{"compound": "UAl2", "space_group": "Fd-3m", "system": "+2.4% uniaxial strain along [001]", "method": "HSE06 hybrid DFT", "magnetic moment [μ_B/atom]": 1.1}
{"compound": "cubic MnCrFe2", "space_group": "Fm-3m, No. 225", "method": "DFT (PBEsol)", "bulk modulus B0 [GPa]": 248}
{"compound": "rhombohedral NiTi3S6", "space_group": "R-3, No. 148", "method": "DFT (PBEsol)", "D(E) averaged from about 0.2 eV below to about 0.2 eV above EF [states/eV per atom]": 0.361}
{"compound": "monoclinic AlTeS", "space_group": "P2_1/c, No. 14", "method": "DFT-LDA", "remark": "doubtful", "D(E) averaged from about 0.4 eV below to about 0.4 eV above EF [states/eV per atom]": 0.193}
{"compound": "tetragonal Ni2PtCoSi4", "space_group": "I4mm, No. 107", "system": "+2.4% isotropic strain within the (001) plane", "method": "HSE06 hybrid DFT", "D(E) averaged from about 0.2 eV below to about 0.2 eV above EF [states/eV per atom]": 0.201, "E_strained − E_unstrained [meV/atom]": 12.16, "average in-plane normal stress (+ tensile, − compressive) [GPa]": 6.597}
{"compound": "rhombohedral In2CdO4", "space_group": "R3m, No. 160", "method": "r2SCAN meta-GGA", "bulk modulus B0 [GPa]": 148}
{"compound": "tetragonal MnTbSb2", "space_group": "P4/nmm, No. 129", "system": "-1.2% isotropic strain within the (001) plane", "method": "r2SCAN meta-GGA", "D(E) averaged from about 0.2 eV below to about 0.2 eV above EF [states/eV per atom]": 1.002, "DOS spin polarization near EF [%]": -44.46, "maximum atom-resolved spin moment [Bohr magnetons]": 5.990, "average in-plane normal stress (+ tensile, − compressive) [GPa]": -1.255}
{"compound": "triclinic AlScAg2STe3", "space_group": "P1, No. 1", "system": "cell parameters taken from Ag2AlGaSTe3", "method": "DFT (PBEsol)", "reciprocal of the direction-averaged inverse hole effective mass [m0]": 0.677}
{"compound": "monoclinic Mo3HfC2N2", "space_group": "C2/m, No. 12", "method": "PET-OMat-S (machine-learned potential)", "atomic volume [A^3/atom]": 11}
{"compound": "Cu2CdGeTe4", "space_group": "I-4", "system": "-1.5% biaxial strain in the (001) plane", "method": "HSE06 hybrid DFT", "calculated band gap Eg [eV]": 0.4}
{"compound": "tetragonal Zn4AuPt3", "space_group": "P4/mmm, No. 123", "method": "r2SCAN meta-GGA", "length of lattice vector a [Å]": 2.872, "c [Å]": 14.15, "density ρ [g cm⁻³]": 14.86, "mean nearest-neighbour (NN) spacing [Å]": 2.669}
{"compound": "orthorhombic CF3I", "space_group": "Cmce, No. 64", "method": "rVV10", "remark": "doubtful: this method may have relaxed the cell to another structure than the given one; without LO-TO splitting", "ω_max(Γ) [cm^-1]": 1088}
{"compound": "orthorhombic AgV5C2", "space_group": "Immm, No. 71", "method": "DFT (PBEsol)", "ΔEf [eV per atom]": -0.3}
{"compound": "trigonal NiCo2Nb3Si3", "space_group": "P3m1, No. 156", "system": "under uniaxial strain of -1% in the [0001] direction", "method": "r2SCAN meta-GGA", "length of lattice vector a [Å]": 3.867, "c [Å]": 10.44, "density ρ [g cm⁻³]": 6.627, "mean nearest-neighbour (NN) spacing [Å]": 2.402, "shortest Co–X distance (X in the first shell) [Å]": 2.365, "longest Co bond length in the first coordination shell [Å]": 2.864}
{"compound": "trigonal KCsTeSe", "space_group": "P3m1, No. 156", "system": "cell parameters taken from CsRbTeSe", "method": "r2SCAN meta-GGA", "me* [m0]": 0.34}
{"compound": "rhombohedral In2Cu2Mg3", "space_group": "R-3m, No. 166", "method": "HSE06 hybrid DFT", "atomic volume [A^3/atom]": 19}